Computed values

When a neutral Ir vacancy (VIr) in SrCa2Ir (space group Cmcm) (simulation box of 24 atoms) is calculated with hybrid DFT (HSE06), the density of states within about 0.4 eV of the Fermi energy is 0.487 states/eV per atom.

We ran DFT (r2SCAN) on the (11-20) surface of Pb5Se2Te3 (space group R-3m) (6.7 Å film) and found that its ionization potential (IP) is 4.6 eV.